Relaxed structures from a DFT study of interstitial V at the Frank partial of interstitial type in Si (Fd-3m)

They can include metastable forms and reference structures, such as a clean host or a free molecule. Learned potentials proposed many of the starting structures, and made any amorphous part.

The defect in the dipole's cell (Si624V, charge +1, net moment 2 μB), relaxed in r2SCAN:
625
Lattice="20.0514 -20.3168 -0.0005 20.2121 20.3168 -0.0013 0 0 15.3992" pbc="T T T"
Si 25.357 -12.401 0.016
Si 18.65 -9.758 0.016
Si 14.12 -9.157 0.003
Si 20.899 -9.011 0.034
Si 14.137 -6.767 0.041
Si 25.561 6.798 0.03
Si 18.8 9.019 0.033
Si 21.047 9.772 0.012
Si 14.336 12.398 0.019
Si 25.371 -10.06 0.05
Si 27.655 -9.537 0.092
Si 27.652 -7.157 0.102
Si 20.923 -6.66 0.071
Si 29.923 -6.612 0.095
Si 23.202 -5.974 0.088
Si 16.372 -5.897 0.063
Si 29.956 -4.234 0.128
Si 23.246 -3.596 0.124
Si 16.386 -3.518 0.112
Si 25.534 -2.891 0.142
Si 11.801 -2.81 0.117
Si 18.664 -2.738 0.118
Si 21.04 2.752 0.115
Si 27.879 2.894 0.079
Si 23.317 3.537 0.102
Si 16.455 3.602 0.13
Si 23.33 5.918 0.056
Si 16.498 5.977 0.092
Si 9.779 6.552 0.125
Si 18.776 6.668 0.07
Si 12.046 7.125 0.109
Si 12.045 9.503 0.087
Si 14.323 10.052 0.055
Si 25.486 -0.464 0.24
Si 18.713 -0.366 0.178
Si 20.987 0.38 0.171
Si 14.169 2.889 0.16
Si 9.759 4.157 0.172
Si 27.706 0.402 0.286
Si 14.179 0.47 0.272
Si 11.917 -0.297 0.422
Si 8.297 -1.338 1.472
Si 31.278 1.371 1.511
Si 6.009 -1.136 1.599
Si 33.652 -1.123 1.697
Si 5.952 1.125 1.656
Si 33.593 1.141 1.654
Si 3.842 1.954 1.743
Si 37.81 1.982 1.743
Si 22.079 18.349 1.737
Si 19.743 -19.148 1.757
Si 17.562 -15.993 1.843
Si 6.384 -4.762 1.84
Si 8.504 -3.632 1.839
Si 35.785 -1.936 1.77
Si 31.188 3.686 1.839
Si 33.314 4.802 1.842
Si 22.127 16.008 1.835
Si 19.93 19.158 1.759
Si 24.118 -16.064 1.871
Si 19.757 -15.203 1.858
Si 26.441 -13.259 1.94
Si 13.082 -13.19 1.871
Si 19.754 -12.873 1.898
Si 15.268 -12.223 1.89
Si 21.989 -12.149 1.917
Si 15.276 -9.866 1.925
Si 10.811 -9.562 1.891
Si 17.506 -9.015 1.945
Si 10.857 -7.185 1.886
Si 33.33 -4.73 1.893
Si 35.622 -4.245 1.872
Si 6.362 4.733 1.897
Si 28.842 7.232 1.885
Si 22.196 9.034 1.94
Si 28.888 9.609 1.888
Si 24.422 9.894 1.919
Si 17.706 12.152 1.917
Si 24.431 12.251 1.884
Si 19.939 12.884 1.895
Si 26.613 13.23 1.865
Si 13.249 13.254 1.949
Si 19.933 15.215 1.855
Si 28.739 -10.455 2.021
Si 22.008 -9.814 1.956
Si 24.283 -9.196 1.977
Si 31.007 -7.54 2.01
Si 24.301 -6.834 2.008
Si 17.522 -6.654 1.984
Si 26.58 -6.224 2.026
Si 12.98 -6.026 1.969
Si 19.785 -5.881 1.999
Si 12.97 -3.591 2.032
Si 19.817 -3.518 2.038
Si 15.232 -2.736 2.044
Si 24.473 2.757 2.034
Si 19.887 3.53 2.037
Si 26.731 3.63 2.021
Si 19.918 5.894 1.998
Si 26.722 6.067 1.961
Si 13.112 6.196 2.039
Si 22.179 6.672 1.978
Si 15.391 6.822 2.014
Si 8.695 7.483 2.035
Si 15.412 9.186 1.98
Si 17.686 9.816 1.956
Si 10.961 10.405 2.017
Si 26.625 -3.819 2.053
Si 28.935 -3.356 2.091
Si 22.105 -2.787 2.051
Si 22.123 -0.41 2.103
Si 17.575 0.421 2.113
Si 24.384 0.36 2.146
Si 17.599 2.797 2.058
Si 10.794 3.151 2.131
Si 13.074 3.791 2.076
Si 28.838 -0.436 2.243
Si 15.309 -0.342 2.17
Si 10.878 0.715 2.422
Si 8.826 -0.069 3.334
Si 5.03 -1.925 3.545
Si 30.892 0.295 3.54
Si 32.453 -1.565 3.639
Si 7.152 1.594 3.576
Si 34.641 1.95 3.564
Si 20.755 -18.344 3.686
Si 2.874 -1.159 3.65
Si 36.822 -1.139 3.677
Si 2.841 1.154 3.667
Si 36.798 1.175 3.651
Si 18.912 18.355 3.685
Si 20.83 -16.002 3.779
Si 23.047 -15.268 3.798
Si 16.47 -15.222 3.773
Si 23.075 -12.955 3.84
Si 16.434 -12.9 3.811
Si 18.648 -12.096 3.827
Si 11.959 -10.215 3.818
Si 9.708 -6.534 3.802
Si 5.18 -4.213 3.756
Si 9.728 -4.145 3.787
Si 32.216 -3.906 3.822
Si 7.446 3.878 3.819
Si 29.992 4.205 3.8
Si 34.511 4.242 3.76
Si 29.993 6.59 3.804
Si 32.131 7.74 3.801
Si 25.581 9.19 3.847
Si 27.74 10.26 3.815
Si 21.051 12.112 3.823
Si 27.785 12.623 3.794
Si 23.262 12.923 3.805
Si 16.615 12.956 3.839
Si 23.224 15.244 3.766
Si 16.642 15.27 3.797
Si 18.856 16.012 3.775
Si 25.355 -12.407 3.867
Si 25.364 -10.066 3.902
Si 18.652 -9.755 3.866
Si 27.649 -9.551 3.945
Si 14.122 -9.155 3.854
Si 20.901 -9.009 3.884
Si 14.137 -6.765 3.89
Si 20.926 -6.658 3.921
Si 23.206 -5.973 3.936
Si 16.373 -5.895 3.913
V 29.691 -1.792 3.922
Si 23.331 5.917 3.906
Si 16.498 5.977 3.942
Si 18.776 6.668 3.92
Si 25.563 6.798 3.884
Si 18.8 9.019 3.883
Si 12.045 9.503 3.945
Si 21.047 9.772 3.862
Si 14.325 10.048 3.904
Si 14.338 12.393 3.87
Si 27.624 -7.171 3.956
Si 29.913 -6.728 3.985
Si 29.933 -4.388 3.968
Si 23.253 -3.594 3.969
Si 16.387 -3.517 3.961
Si 25.544 -2.887 3.982
Si 11.801 -2.811 3.967
Si 18.666 -2.737 3.968
Si 18.716 -0.366 4.03
Si 20.992 0.379 4.024
Si 21.041 2.751 3.965
Si 14.169 2.889 4.01
Si 27.92 2.88 3.957
Si 23.319 3.536 3.954
Si 16.455 3.601 3.981
Si 9.759 4.157 4.022
Si 9.779 6.552 3.976
Si 12.045 7.125 3.962
Si 25.543 -0.461 4.071
Si 14.178 0.469 4.123
Si 27.794 0.372 4.241
Si 11.916 -0.297 4.272
Si 8.296 -1.337 5.322
Si 6.008 -1.135 5.448
Si 33.713 -1.112 5.543
Si 5.95 1.125 5.506
Si 33.761 1.157 5.51
Si 31.514 1.509 5.464
Si 19.74 -19.146 5.604
Si 35.827 -1.945 5.603
Si 3.84 1.954 5.592
Si 37.805 1.984 5.591
Si 22.078 18.351 5.584
Si 19.929 19.159 5.604
Si 24.117 -16.064 5.721
Si 17.562 -15.99 5.693
Si 19.758 -15.202 5.708
Si 13.101 -13.164 5.725
Si 19.756 -12.871 5.749
Si 15.282 -12.208 5.742
Si 10.812 -9.563 5.743
Si 10.858 -7.185 5.737
Si 6.384 -4.762 5.69
Si 35.622 -4.248 5.717
Si 8.503 -3.632 5.689
Si 31.221 3.775 5.726
Si 6.362 4.733 5.747
Si 33.345 4.838 5.702
Si 28.842 7.232 5.74
Si 28.888 9.609 5.74
Si 24.431 12.251 5.734
Si 19.938 12.884 5.744
Si 26.613 13.23 5.714
Si 19.934 15.215 5.703
Si 22.127 16.01 5.684
Si 26.441 -13.26 5.792
Si 21.991 -12.146 5.768
Si 15.283 -9.856 5.776
Si 22.011 -9.811 5.807
Si 24.287 -9.189 5.829
Si 17.511 -9.008 5.795
Si 17.525 -6.649 5.834
Si 12.981 -6.026 5.819
Si 19.788 -5.878 5.849
Si 33.326 -4.732 5.753
Si 19.919 5.893 5.847
Si 26.723 6.065 5.812
Si 22.18 6.671 5.828
Si 22.196 9.034 5.79
Si 15.412 9.185 5.831
Si 17.686 9.817 5.805
Si 24.423 9.894 5.769
Si 17.705 12.152 5.766
Si 13.253 13.252 5.793
Si 28.741 -10.456 5.876
Si 31.016 -7.554 5.91
Si 24.304 -6.825 5.861
Si 26.585 -6.215 5.888
Si 26.604 -3.803 5.911
Si 12.97 -3.591 5.882
Si 19.821 -3.515 5.887
Si 28.893 -3.237 5.936
Si 22.111 -2.787 5.898
Si 15.232 -2.736 5.894
Si 22.146 -0.411 5.948
Si 17.6 2.797 5.908
Si 24.481 2.751 5.88
Si 19.888 3.53 5.887
Si 26.735 3.625 5.876
Si 13.073 3.791 5.926
Si 13.112 6.196 5.891
Si 15.39 6.821 5.864
Si 8.694 7.483 5.887
Si 10.965 10.396 5.885
Si 15.309 -0.342 6.019
Si 17.576 0.421 5.963
Si 24.419 0.351 5.985
Si 10.793 3.15 5.982
Si 28.925 -0.665 6.18
Si 10.876 0.714 6.273
Si 8.822 -0.069 7.185
Si 30.903 0.16 7.235
Si 5.028 -1.924 7.395
Si 7.147 1.593 7.427
Si 20.752 -18.342 7.537
Si 32.524 -1.563 7.469
Si 2.872 -1.158 7.5
Si 36.836 -1.141 7.526
Si 2.838 1.155 7.516
Si 36.844 1.173 7.528
Si 34.705 1.957 7.454
Si 18.922 18.353 7.536
Si 20.831 -16 7.629
Si 23.049 -15.265 7.648
Si 16.48 -15.216 7.627
Si 5.179 -4.212 7.605
Si 9.727 -4.145 7.637
Si 34.526 4.247 7.619
Si 27.784 12.624 7.644
Si 23.224 15.245 7.614
Si 16.641 15.27 7.647
Si 18.857 16.011 7.624
Si 23.079 -12.951 7.69
Si 16.44 -12.895 7.664
Si 25.359 -12.398 7.717
Si 18.652 -12.093 7.679
Si 11.959 -10.216 7.67
Si 18.654 -9.753 7.717
Si 14.122 -9.155 7.705
Si 20.902 -9.008 7.735
Si 14.138 -6.765 7.741
Si 9.708 -6.534 7.652
Si 32.255 -3.86 7.67
Si 7.444 3.877 7.669
Si 29.967 4.209 7.661
Si 29.986 6.592 7.663
Si 25.563 6.796 7.734
Si 32.129 7.739 7.652
Si 18.8 9.019 7.732
Si 25.581 9.189 7.697
Si 21.047 9.772 7.711
Si 27.74 10.261 7.666
Si 21.05 12.113 7.672
Si 14.339 12.396 7.719
Si 23.261 12.924 7.654
Si 16.616 12.956 7.69
Si 25.374 -10.054 7.752
Si 27.659 -9.53 7.795
Si 27.655 -7.147 7.809
Si 20.925 -6.658 7.772
Si 29.92 -6.578 7.819
Si 23.204 -5.973 7.79
Si 16.374 -5.895 7.763
Si 29.953 -4.178 7.846
Si 23.245 -3.597 7.823
Si 16.388 -3.516 7.811
Si 11.801 -2.811 7.817
Si 18.668 -2.737 7.816
Si 21.044 2.75 7.813
Si 27.916 2.829 7.795
Si 23.322 3.532 7.799
Si 16.455 3.601 7.83
Si 23.332 5.914 7.755
Si 16.498 5.976 7.792
Si 9.779 6.551 7.827
Si 18.776 6.668 7.769
Si 12.046 7.121 7.817
Si 12.047 9.497 7.805
Si 14.324 10.05 7.754
Si 25.531 -2.892 7.851
Si 25.545 -0.471 7.934
Si 18.722 -0.366 7.876
Si 21.002 0.378 7.868
Si 14.169 2.888 7.859
Si 9.758 4.156 7.873
Si 14.178 0.469 7.971
Si 11.916 -0.298 8.122
Si 27.821 0.28 8.064
Si 8.291 -1.338 9.172
Si 31.411 1.394 9.224
Si 6.003 -1.135 9.3
Si 33.694 1.16 9.335
Si 33.74 -1.102 9.388
Si 5.945 1.125 9.358
Si 3.833 1.954 9.445
Si 22.081 18.349 9.436
Si 19.758 -19.147 9.468
Si 17.568 -15.99 9.546
Si 6.383 -4.761 9.54
Si 8.502 -3.631 9.539
Si 35.845 -1.945 9.454
Si 37.83 1.985 9.463
Si 33.321 4.804 9.55
Si 22.128 16.009 9.534
Si 19.933 19.159 9.458
Si 24.117 -16.064 9.571
Si 19.762 -15.2 9.56
Si 26.443 -13.256 9.641
Si 13.089 -13.189 9.573
Si 19.759 -12.869 9.6
Si 15.272 -12.22 9.592
Si 21.993 -12.144 9.619
Si 15.278 -9.864 9.626
Si 10.811 -9.562 9.593
Si 17.507 -9.013 9.645
Si 10.857 -7.185 9.587
Si 33.332 -4.731 9.597
Si 35.626 -4.245 9.57
Si 31.201 3.688 9.554
Si 6.362 4.735 9.597
Si 28.836 7.236 9.593
Si 22.195 9.034 9.638
Si 28.886 9.611 9.592
Si 24.421 9.897 9.617
Si 17.707 12.152 9.616
Si 24.429 12.253 9.583
Si 19.94 12.884 9.594
Si 26.611 13.231 9.564
Si 13.253 13.257 9.641
Si 19.935 15.215 9.553
Si 28.742 -10.449 9.723
Si 22.013 -9.809 9.657
Si 24.289 -9.185 9.679
Si 31.005 -7.505 9.73
Si 24.31 -6.822 9.711
Si 17.523 -6.652 9.684
Si 26.59 -6.207 9.735
Si 12.98 -6.026 9.669
Si 19.785 -5.88 9.7
Si 12.97 -3.591 9.732
Si 19.818 -3.517 9.738
Si 15.232 -2.736 9.743
Si 24.477 2.75 9.73
Si 19.887 3.53 9.733
Si 26.737 3.609 9.712
Si 19.918 5.893 9.696
Si 26.724 6.054 9.657
Si 13.114 6.191 9.742
Si 22.179 6.672 9.675
Si 15.391 6.821 9.714
Si 8.696 7.488 9.736
Si 15.414 9.185 9.679
Si 17.687 9.816 9.655
Si 10.958 10.431 9.722
Si 26.628 -3.799 9.762
Si 28.906 -3.16 9.805
Si 22.106 -2.787 9.752
Si 22.142 -0.411 9.799
Si 17.577 0.421 9.809
Si 24.414 0.353 9.838
Si 17.6 2.797 9.756
Si 10.794 3.15 9.831
Si 13.074 3.788 9.777
Si 15.31 -0.342 9.867
Si 28.845 -0.718 10.086
Si 10.877 0.714 10.122
Si 8.824 -0.069 11.033
Si 30.866 0.088 11.057
Si 5.024 -1.924 11.248
Si 32.533 -1.581 11.301
Si 7.151 1.594 11.274
Si 34.655 1.948 11.285
Si 20.754 -18.344 11.402
Si 2.867 -1.159 11.356
Si 36.838 -1.141 11.381
Si 2.84 1.154 11.376
Si 36.807 1.172 11.368
Si 18.924 18.354 11.39
Si 20.833 -16.001 11.481
Si 23.049 -15.265 11.499
Si 16.473 -15.222 11.476
Si 23.08 -12.951 11.541
Si 16.435 -12.9 11.513
Si 18.648 -12.096 11.528
Si 11.958 -10.221 11.518
Si 9.708 -6.532 11.501
Si 5.179 -4.212 11.456
Si 9.727 -4.144 11.486
Si 32.248 -3.872 11.516
Si 7.445 3.878 11.518
Si 29.967 4.187 11.493
Si 34.516 4.24 11.466
Si 29.989 6.576 11.504
Si 32.126 7.732 11.499
Si 25.579 9.191 11.542
Si 27.737 10.265 11.515
Si 21.05 12.113 11.523
Si 27.783 12.627 11.494
Si 23.261 12.924 11.505
Si 16.616 12.956 11.538
Si 23.223 15.245 11.466
Si 16.646 15.27 11.495
Si 18.86 16.012 11.475
Si 25.359 -12.397 11.566
Si 25.374 -10.054 11.601
Si 18.652 -9.756 11.566
Si 27.659 -9.528 11.643
Si 14.12 -9.158 11.554
Si 20.901 -9.009 11.584
Si 14.137 -6.767 11.59
Si 20.925 -6.659 11.621
Si 23.204 -5.973 11.638
Si 16.372 -5.897 11.612
Si 27.902 2.836 11.649
Si 23.315 3.535 11.645
Si 23.329 5.916 11.602
Si 16.498 5.978 11.642
Si 18.776 6.668 11.619
Si 25.559 6.799 11.573
Si 18.8 9.02 11.583
Si 12.044 9.507 11.639
Si 21.047 9.772 11.561
Si 14.325 10.05 11.601
Si 14.339 12.394 11.564
Si 27.656 -7.146 11.655
Si 29.921 -6.571 11.666
Si 29.938 -4.173 11.7
Si 23.248 -3.597 11.673
Si 16.386 -3.517 11.661
Si 25.535 -2.889 11.695
Si 11.802 -2.81 11.666
Si 18.664 -2.738 11.667
Si 18.716 -0.366 11.725
Si 20.992 0.379 11.715
Si 21.039 2.751 11.661
Si 14.17 2.887 11.71
Si 16.456 3.601 11.68
Si 9.759 4.157 11.721
Si 9.779 6.553 11.675
Si 12.045 7.128 11.659
Si 25.528 -0.466 11.796
Si 14.18 0.468 11.821
Si 27.786 0.309 11.929
Si 11.917 -0.297 11.971
Si 8.296 -1.337 13.021
Si 6.008 -1.135 13.148
Si 31.374 1.36 13.054
Si 33.727 -1.111 13.233
Si 5.955 1.125 13.207
Si 33.662 1.152 13.182
Si 19.728 -19.147 13.32
Si 35.835 -1.946 13.305
Si 3.846 1.954 13.295
Si 37.789 1.98 13.313
Si 22.072 18.351 13.292
Si 19.921 19.158 13.318
Si 24.119 -16.063 13.421
Si 17.561 -15.994 13.395
Si 19.757 -15.204 13.409
Si 13.084 -13.197 13.42
Si 19.755 -12.873 13.449
Si 15.268 -12.225 13.44
Si 10.81 -9.563 13.44
Si 10.857 -7.186 13.436
Si 6.383 -4.761 13.39
Si 33.337 -4.741 13.436
Si 35.627 -4.248 13.416
Si 8.503 -3.631 13.389
Si 31.192 3.664 13.392
Si 6.363 4.735 13.446
Si 33.311 4.794 13.396
Si 28.838 7.233 13.432
Si 28.886 9.61 13.437
Si 24.43 12.251 13.433
Si 19.938 12.885 13.445
Si 26.612 13.231 13.415
Si 19.933 15.216 13.405
Si 22.127 16.009 13.386
Si 26.443 -13.258 13.49
Si 21.989 -12.147 13.468
Si 15.276 -9.868 13.475
Si 22.011 -9.812 13.506
Si 24.286 -9.188 13.528
Si 17.505 -9.016 13.494
Si 17.521 -6.654 13.533
Si 12.98 -6.027 13.518
Si 19.784 -5.882 13.549
Si 26.714 3.64 13.544
Si 19.919 5.893 13.547
Si 26.715 6.072 13.501
Si 22.179 6.672 13.526
Si 22.196 9.034 13.489
Si 15.412 9.188 13.53
Si 17.686 9.818 13.505
Si 24.422 9.894 13.467
Si 17.705 12.154 13.467
Si 13.254 13.25 13.488
Si 28.742 -10.452 13.57
Si 31.009 -7.527 13.564
Si 24.307 -6.825 13.56
Si 26.587 -6.212 13.582
Si 26.623 -3.804 13.61
Si 12.97 -3.592 13.581
Si 19.816 -3.518 13.587
Si 22.104 -2.788 13.6
Si 15.232 -2.736 13.593
Si 22.121 -0.411 13.649
Si 17.6 2.797 13.607
Si 24.465 2.757 13.578
Si 19.888 3.53 13.585
Si 13.074 3.791 13.624
Si 13.113 6.196 13.587
Si 15.39 6.823 13.564
Si 8.695 7.487 13.584
Si 10.96 10.418 13.564
Si 28.901 -3.172 13.666
Si 15.309 -0.342 13.718
Si 17.576 0.421 13.66
Si 24.382 0.358 13.682
Si 10.794 3.15 13.68
Si 28.814 -0.719 13.933
Si 10.879 0.714 13.971
Si 8.827 -0.07 14.883
Si 30.834 0.062 14.905
Si 5.03 -1.924 15.096
Si 32.507 -1.596 15.14
Si 7.155 1.594 15.126
Si 20.757 -18.343 15.238
Si 2.874 -1.159 15.203
Si 36.806 -1.143 15.243
Si 2.842 1.154 15.217
Si 36.768 1.171 15.229
Si 34.602 1.937 15.15
Si 18.9 18.357 15.248
Si 20.832 -16.002 15.329
Si 23.048 -15.266 15.348
Si 16.468 -15.226 15.324
Si 5.179 -4.213 15.306
Si 9.727 -4.144 15.336
Si 29.969 4.199 15.33
Si 34.509 4.234 15.312
Si 29.988 6.586 15.347
Si 32.126 7.736 15.346
Si 27.784 12.624 15.343
Si 23.224 15.244 15.315
Si 16.641 15.272 15.347
Si 18.855 16.013 15.327
Si 23.078 -12.953 15.389
Si 16.43 -12.904 15.361
Si 18.644 -12.099 15.377
Si 11.957 -10.219 15.366
Si 9.708 -6.533 15.351
Si 32.253 -3.891 15.356
Si 7.446 3.878 15.368
Si 25.58 9.19 15.396
Si 27.74 10.261 15.363
Si 21.05 12.112 15.373
Si 23.262 12.922 15.355
Si 16.614 12.958 15.391
